Calculated properties

a (10-10)-oriented AlIn2P3 surface (P-3m1) (slab thickness = 9.9 Å) was studied in DFT (r2SCAN), where its density of states within about 0.2 eV of the Fermi level equals 0.206 states/eV per atom.

a (110)-oriented B2 RhMn surface (slab thickness = 12.7 Å) was studied in r2SCAN+rVV10, where its density of states within about 0.2 eV of the Fermi level equals 0.833 states/eV per atom, its spin polarisation near the Fermi level equals 47.37 % and its largest spin moment on one atom equals 4.100 μB.